Calculated properties

Within TASK on r2SCAN geometries, 4H-SiC (P63mc) with S on 1.56% of the Si sites (7.6×10²⁰ cm⁻³) (periodic array of neutral dopants, site beside 4 C (hexagonal), at the undoped r2SCAN lattice, site symmetry m, no spin-orbit coupling) (remark: not checked against measurements; another form is close in energy, and other methods may prefer it) is found to have a mean energy of the S s level in the conduction band (above the valence band edge) of 2.95 eV, a bottom of the S s level in the conduction band (above the valence band edge) of 2.76 eV, a top of the S s level in the conduction band (above the valence band edge) of 3.10 eV, a filling of the S s level in the conduction band of 0.0 % and a share on S of the S s level in the conduction band of 29 %.